Calculated properties

HSE06-D3(BJ)//r2SCAN+rVV10 with a ωB97M-V cluster correction predicts that the reaction O-SiH3* + OH → O-SiH2* + H2O (hydrogen abstraction by a radical; following O-H* + SiH3(NiPr2) → O-SiH3* + HNiPr2; the grafted Si is bonded to one O of the surface) on α-cristobalite SiO₂(101) surface with 4.9 single silanol groups/nm² (1.63 nm² supercell) (remark: not checked against measurements; no saddle was found) has an overall activation energy (maximum energy increase from any state to any later state, including desorption) of 0.59 eV.
ωB97M-V//r2SCAN+rVV10 predicts that the reaction Ga(C2H5)3(g) + H* → Ga(C2H5)2* + C2H6(g) (exchange with a surface group; the molecule's C atom bonds to the surface group's H atom, and the rest of the molecule stays on the surface) at a surface P atom on GaP(001) 2×2 surface under H coverage (a single H on every dimer, surface cell of 1.18 nm²) (remark: not checked against measurements; includes a rearrangement after desorption) has an overall activation energy, largest rise from any state to a later one, with desorption included of 1.15 eV.
RPBE//r2SCAN+rVV10 gives the etch step *NiI + *I → NiI2(g) (the Ni is an adatom, and takes I from the terrace) on Ni(111) with a terrace I coverage of 1.2 nm⁻² (0.83 nm² surface cell) (remark: not checked against measurements; the open-shell product is less sure) an overall energy barrier, desorption included (largest energy rise from any state to any later state) of 2.43 eV.
HSE06-D3(BJ)//r2SCAN+rVV10 predicts that the reaction Si-H* + Co(iPr-amd)2 → Si-Co(iPr-amd)* + HiPr-amd (ligand exchange on a hydrogen-ended surface; iPr-amd = N,N'-diisopropylacetamidinato) on 2×1-reconstructed Si(100) with each dimer atom terminated by one H (1.18 nm² surface cell) (remark: not checked against measurements) has an overall activation energy, largest rise from any state to a later one, with desorption included of 1.62 eV.
RPBE//r2SCAN+rVV10 gives the reaction O-H* + SiCl4 → O-SiCl3* + HCl (first ligand exchange) on hydroxylated wurtzite ZnO(10-10) with 3.0 terminal OH, 3.0 bridging OH and 3.0 H₂O per nm² (1.34 nm² surface cell) (remark: r2SCAN+rVV10 missed its lab check on barriers; a barrierless path may exist; a higher saddle may lie on the way; a lower path may exist; a surface atom is also pulled from its site; the path ends above the lowest product, and the step's own rise may be far lower; the saddle covers only part of the step) an overall activation energy, largest rise from any state to a later one, with desorption included of 2.02 eV.
rev-vdW-DF2//r2SCAN+rVV10 predicts that the reaction O-H* + Ta(NtBu)(NEt2)3 → O-Ta(NtBu)(NEt2)2* + HNEt2 (first ligand exchange) on hydroxylated monoclinic HfO₂(001) with 7.6 bridging OH/nm² (1.06 nm² surface cell) (remark: r2SCAN+rVV10 missed its lab check on barriers; a lower path may exist; the path ends above the lowest product, and the step's own rise may be far lower) has an overall activation energy, largest rise from any state to a later one, with desorption included of 0.87 eV.
RPBE//r2SCAN+rVV10 gives the reaction O-H* + InEt2(hmds) → O-InEt2* + SiMe3(NHSiMe3) (first ligand exchange; hmds = bis(trimethylsilyl)amido) on bixbyite In₂O₃(111) with a bridging hydroxyl coverage of 3.4 OH/nm² (1.78 nm² surface cell) (remark: r2SCAN+rVV10 missed its lab check on barriers; the path ends above the lowest product, and the step's own rise may be far lower) an overall activation energy, largest rise from any state to a later one, with desorption included of 0.59 eV.
BEEF-vdW on rescaled rev-vdW-DF2 geometries predicts that P diffusion into the Si-terminated CoSi₂(111) surface (2.0 phosphorus atoms nm⁻², surface to subsurface (depth ≤ 2.58 Å), most stable site in each region) (remark: not checked against measurements; the thin clean slab is slightly more stable with its upper planes slid; the saddle leads to a state with a displaced host atom) has an overall activation barrier Ea (not ZPE-corrected) of 3.14 eV.
r2SCAN+rVV10 on rescaled rev-vdW-DF2 geometries gives H diffusion away from the bulk at the Si-terminated PtSi(011) surface (axis convention b < a < c, 10.1 H atoms per nm² (8 per cell), most weakly bound atom from the most stable site within the top 2.37 Å below the surface to the most stable surface site, other atoms of the layer left on the surface) (remark: not checked against measurements) an overall activation barrier Ea (not ZPE-corrected) of 0.31 eV.
r2SCAN+rVV10 on rescaled rev-vdW-DF2 geometries gives F diffusion into the Al-terminated NiAl(100) surface (1.5 fluorine atoms nm⁻², surface to subsurface (depth ≤ 2.15 Å), most stable site in each region) (remark: not checked against measurements) an overall activation barrier Ea (not ZPE-corrected) of 5.04 eV.
RPBE//r2SCAN+rVV10 predicts that the reaction O-H* + Ta(NtBu)(NEt2)3 → O-Ta(NtBu)(NEt2)2* + HNEt2 (first ligand exchange) on amorphous Ta₂O₅ with an areal OH density of 4.7 groups/nm² (1.27 nm² surface cell) (remark: r2SCAN+rVV10 missed its lab check on barriers; no saddle was found; one patch of a glass that a learned potential made; the barrier from the intact adsorbed state is unknown) has an overall activation energy, largest rise from any state to a later one, with desorption included of 0.00 eV.
BEEF-vdW on rescaled rev-vdW-DF2 geometries gives outward hopping of atomic fluorine at Si-terminated tetragonal WSi₂(112) (initial state: most stable site 2.15–4.3 Å deep, final state: most stable subsurface site down to 2.15 Å, moving atom: the most weakly adsorbed of 4 F per cell (4.8 nm⁻²), others remain adsorbed) (remark: not checked against measurements; metastable, as a structure with a displaced host atom lies lower) an overall activation barrier Ea (not ZPE-corrected) of 1.01 eV.